Simulation summary

antipolar orthorhombic (Pbca) HfO2 with S on 3.12% of the anion sites, stress-free, Hf32O62S2 cell | LDA (remark: not checked against measurements) | energy relative to the polar orthorhombic Pca2_1 phase -25.1 meV per formula unit
Hf0.25Zr0.75O2:Ge (3.12 cat%) in the monoclinic P21/c phase, stress-free, Zr24Hf7GeO64 SQS supercell, one configuration | PBEsol (remark: not checked against measurements) | energy relative to the polar orthorhombic Pca2_1 phase -51.1 meV per formula unit